According to r2SCAN+rVV10, the (100) surface of La27As22Te7 in C2/m has a surface energy of 0.3 J/m². According to r2SCAN, a (111) slab of Y4NiS3 in P2/c, #13 (no spin) has a work function of 2.8 eV. According to r2SCAN, a (301) slab of Mg2Zr3N5 in C2/m, #12 has a surface energy of 1.3 J/m². According to r2SCAN, CaTa2O4 in Cmcm, #63 has a shear modulus of 66 GPa and a Young's modulus of 176 GPa. At the r2SCAN level, Ca2Y2Se5 in P-3m1, #164 shows an electronic permittivity by r2SCAN of 5.73. At the the RPA on formation and cohesion (on r2SCAN's orbitals) level, NbMnCo2 in Fm-3m, #225 (remark: from α-Mn and ferromagnetic hcp Co) shows a formation energy by the RPA of -0.10 eV per atom. At the r2SCAN level, W2O5 (tungsten(V) oxide) in C2/c, #15 shows an energy of formation of -2.2 eV per atom. When W2O5 (phase not stated) is measured, the formation enthalpy is -337.9 kcal/mol (298 K). According to r2SCAN, Mg3V9O16 in P-4m2, #115 has a density of 4.41 g/cm³, an energy above competing phases of 5 meV/atom and a cohesive energy of 6.02 eV/atom.